First-principles data

phonons alone in r²SCAN, at 300 K gives SmNiB4 (Cmmm, No. 65) a r2SCAN electron mean free path at 300 K of 7.3 nm.